HSE06 gives Sr3In(BO3)3 (R-3) (carriers: electrons) a HSE06 electron effective mass along the lightest direction of 0.54 m_e, a maximum eigenvalue of the electron effective mass tensor at the HSE06 level of 0.63 m_e, an n-type DOS effective mass m$_d$* at the HSE06 level of 0.58 m_e, an assured electron DOS mass m$_{de}$ calculated with the HSE06 hybrid functional of 0.58 m_e, an electron Fermi-surface complexity factor calculated with the HSE06 hybrid functional of 1 and an assured N$_v$*K* for electrons (HSE06) of 1. r2SCAN, of the electrons alone, at long wavelengths gives HfP$_2$O$_7$ (No. 19) a double refraction of 0.005 and an optical refractive index of 1.637. r2SCAN+rVV10 predicts that PF$_3$ (No. 36) has an E$_{form}$ of -2.5 eV per atom. In the lab, HgSe (F-43m) shows a band gap of 0.0 eV (zero-gap material). HSE06 gives cinnabar-type HgSe a calculated direct band gap of 1.53 eV. r²SCAN gives HfTiO4 (P2/c) a shear modulus G of 86 GPa and a Young's modulus E of 225 GPa. PBEsol predicts that BaVO$_3$ (No. 194) has a shear modulus G of 72 GPa and a Young's modulus E of 182 GPa. r²SCAN predicts that ErCoB2 (Pnma) has a volume per atom of 11 Å³ per atom. r2SCAN+rVV10 gives K2Mg3Te4 (C222) a calculated direct band gap of 2.94 eV.